[GGA-PBEsol] Sc2InC [R-3m]: DOS within ~0.4 eV of E_F = 0.563 states/eV per atom
[GGA-PBEsol] L12 Pt3Cr [Pm-3m, #221], Nb on the Cr site, 1 in 8 (remark: doubtful): net magnetic moment of the simulation cell (spin only) = 19.4 μB
[GGA-PBEsol] InPd3 [Pm-3m, #221]: DOS within ~0.4 eV of E_F = 0.757 states/eV per atom
[r²SCAN] ZrS3 [P21/m], Ag substituting for Zr, 25% Ag (remark: doubtful: the moment doesn't fit the electron count, so bands are partly filled on this k-mesh): calculated maximum bandgap in the neighbourhood of the Fermi energy = 0.821 eV, calculated energy gap between occupied and unoccupied states = 0.000 eV [lab value: undoped ZrS3 (monoclinic, P21/m): optical gap 2.17 eV (single crystal, optical transmission)]
[PBEsol+DMFT] SnCr4S8 [F-43m, #216]: calculated electronic band gap = 0.76 eV
[HSE] MoTi2Ge2(100) [P4/mbm, #127], 13.2 Å film: DOS within ~0.2 eV of E_F = 0.537 states/eV per atom
[r²SCAN] SrAu2ZnGa [I-4m2], (100) surface, 6.4 Å film: E_surf = 0.88 J m-2
[GGA-PBEsol] Sb4In2SeS7Cl2 [P1, #1]: ΔE_f = -0.49 eV atom⁻¹